[HSE06] FeOBr (P2/c), neutral oxygen vacancy (V_O), supercell size: 24 atoms, reference: pure elements (remark: doubtful: it includes the strain energy of another functional's geometry): defect formation enthalpy ΔH_f = 3.48 eV